HSE06 run on NaOH, sheet finished: theoretical widest gap near the Fermi level = 4.986 eV, theoretical gap between filled and empty levels = 4.986 eV
SevenNet-0 (machine-learned potential) run on (010)-oriented TiMo surface (space group Cmmm), t_film = 9.3 Å finished: surface energy = 2.3 J/m²
r2SCAN run on ScIn3AlN5 (space group R3m), neutral N vacancy (site 2 of 5), 30-atom cell finished: mean outward shift of the defect site's first shell of neighbours = -0.112 Å, largest shift of a host atom = 0.128 Å
PBE run on (101̄0)-oriented CoAg surface (space group R3̄m), t_film = 4.7 Å finished: surface energy = 1.1 J/m²
PBEsol run on (001)-oriented α-tungsten silicide surface, t_film = 11.7 Å finished: work function = 4.5 eV; vs observed: WSi2 (I4/mmm): work function 4.62 eV
PBE run on (100)-oriented perovskite yttrium orthoscandate surface, t_film = 8.6 Å finished: electron affinity = 2.5 eV
PBE+U run on α-FeSO4 (space group Cmcm) finished: magnetic moment = 0.7 μB per atom
PET-OMat-S (machine-learned potential) run on TiNbMoSi₆ (space group P2), point defect Vac_Mo⁰, 36 atoms per supercell, pure elements as reference finished: formation energy = 3.9 eV
PW91 run on ordered Ge₀.₃₇₅Sn₀.₂₅Si₀.₃₇₅ (space group Cm) (remark: doubtful: it includes the strain energy of another functional's geometry) finished: formation energy = 0.2 eV per atom
r2SCAN run on Sn₄As₃ (space group R3̄m), point defect Snᵢ⁰, cell size N_atoms = 28 (remark: doubtful) finished: density of states within about 0.4 eV of the Fermi level = 0.268 states/eV per atom
PET-OMat-S+D3(BJ) (machine-learned potential) run on P-aurous bromide, freestanding sheet, N = 3 layers finished: cleavage energy = 0.3 J/m²
PBE run on ZrGeO4 (space group I41/a), (001) surface, 5.3 Å film finished: ionization energy = 7.4 eV
MS2 run on ordered Si₀.₈₇₅Ge₀.₁₂₅ (space group P4̄3m), point defect Vac_Si⁰ (next to 1 Ge and 3 Si), germanium-rich, 32 atoms/cell (remark: doubtful: it includes the strain energy of another functional's geometry) finished: formation energy = 4.2 eV
PBE run on CdZnSSe (space group R3m), point defect Vac_S⁰, 28 atoms per supercell, pure elements as reference (remark: doubtful: it includes the strain energy of another functional's geometry) finished: formation energy = 2.0 eV
HSE06@PBE run on (101̄1)-oriented hexagonal diamond elemental silicon surface (space group P6₃/mmc), 10.3 Å slab, dangling bonds saturated with H finished: theoretical smallest direct gap = 1.847 eV; vs observed: bulk Si (diamond, Fd-3m): smallest direct gap 3.4 eV (approximate)
PBE run on (100)-oriented BaNbMnAs₂ surface (space group I4̄m2), t_film = 6.0 Å finished: magnetic moment = 0.5 μB per atom
r2SCAN run on C54 TiSi2 (space group Fddd), (001) surface, 12.8 Å film finished: density of states within about 0.2 eV of the Fermi level = 0.552 states/eV per atom
PET-OMAD-S (machine-learned potential) run on WMoSeTe₃ (space group P3m1), point defect I_Te (site 2 of 3), site fraction 1/12 (remark: doubtful: it includes the strain energy of another functional's geometry) finished: substitution energy = 0.7 eV
PBE+U+D2 run on ScAlO3 (space group Cm), Ti substituting for Sc (4-fold site), 25% Ti finished: net spin moment of the cell = 1 μB, largest spin moment on one atom = 0.751 μB
PBEsol0 run on HfSn₃S₈ (space group Cm), point defect Bi_Sn (site 3 of 3), site fraction 1/6 (remark: doubtful) finished: net spin moment of the cell = 0.499 μB, largest spin moment on one atom = 0.061 μB
PET-OMAD-S (machine-learned potential) run on K₂Ba₃SrCa₂ (space group R3m) finished: formation energy = 0.1 eV per atom
PBE run on Cs2PtCl6 (space group Fm-3m), neutral Pt vacancy, 36-atom cell finished: mean outward shift of the defect site's first shell of neighbours = -0.247 Å, largest shift of a host atom = 1.940 Å
WC run on (100)-oriented YRu₂Si₂ surface (space group I4/mmm), t_film = 8.3 Å (remark: doubtful: it includes the strain energy of another functional's geometry) finished: surface energy = 2.4 J/m²
PBE run on (112̄0)-oriented Ga₂AlSb₃ surface (space group P3m1), t_film = 4.4 Å finished: surface energy = 0.4 J/m²
PBEsol run on TiSiO4 (space group F-43m), In substituting for Ti, 1 in 4 finished: lattice constant a = 8.016 Å, mean distance from the doped site to its 4 nearest neighbours = 1.979 Å, change in volume per atom = 4.149 %
PBE run on (110)-oriented TaRu₂Al surface (space group P4/mmm), t_film = 8.7 Å finished: density of states within about 0.2 eV of the Fermi level = 0.577 states/eV per atom
PBE0@PBE run on (112̄0)-oriented ordered Ga₀.₅Al₀.₅N surface (space group P3m1), t_film = 9.5 Å finished: theoretical band gap = 4.2 eV
PBEsol run on Mg₃ZnSi₂O₈ (space group P3̄m1) (remark: doubtful) finished: hole mass (harmonic mean over directions) = 1.876 m_e
PBEsol run on WTeO₆ (space group P2₁) finished: density = 6.417 g/cm³, mean distance to the nearest neighbour = 1.866 Å, lattice constant a = 3.845 Å, lattice constant b = 7.402 Å, β of the conventional cell = 90.00 °, mean distance from Te to its 6 nearest neighbours = 1.927 Å
PBE run on HfZrN (space group Cmmm), (010) surface, 15.4 Å film finished: work function = 3.3 eV
PBEsol run on Ga2NAs (space group R3m), S substituting for As, 1 in 7 finished: lattice constant a = 3.584 Å, lattice constant c = 17.89 Å, mean distance from the doped site to its 4 nearest neighbours = 2.356 Å, change in volume per atom = -0.338 %
PET-MAD-S 1.6+D3(BJ) (machine-learned potential) run on BiSb₅Te₉ (space group Cm), freestanding sheet, 1-layer slab finished: cleavage energy = 0.3 J/m²